Calculated properties

- Li<sub>3</sub>AmP<sub>2</sub> [P-3m1, #164]: r²SCAN computed band gap E<sub>g</sub> 0.0 eV